Calculated properties

GAM run on orthorhombic CaScCuS2Te (Cmcm), neutral copper self-interstitial (Cu_i), supercell size: 36 atoms, reference: pure elements (remark: doubtful: it includes the strain energy of another functional's geometry) finished: E_form = 1.51 eV
HSE06 run on orthorhombic Cd6SSe5 (Cmmm), neutral cadmium monovacancy (V_Cd) (site 4 of 4), supercell size: 24 atoms, reference: pure elements (remark: doubtful: it includes the strain energy of another functional's geometry) finished: E_form = 3.17 eV
r2SCAN+rVV10 run on orthorhombic Cu2ZnGeS2Se2 (Fmm2), neutral sulfur monovacancy (V_S), supercell size: 32 atoms, reference: pure elements finished: E_form = 2.71 eV
HSE06 run on hexagonal titanium molybdenum boride (TiMoB4) (P6/mmm), neutral boron monovacancy (V_B), supercell size: 24 atoms, reference: pure elements (remark: doubtful: it includes the strain energy of another functional's geometry) finished: E_form = 0.66 eV